First-principles data

Formula, Space group, Functional, Result
AsPtU, P63mc, r2SCAN meta-GGA, maximum local magnetic moment 2.58 Bohr magnetons; magnetization 0.55 T; modulus of the electron spin polarization P(E_F) 79 %; energy of the lowest non-ferromagnetic order relative to the ferromagnetic state 4.7 meV per magnetic atom
K3S4V, Cmc21, HSE06 hybrid DFT, theoretical band gap 2.54 eV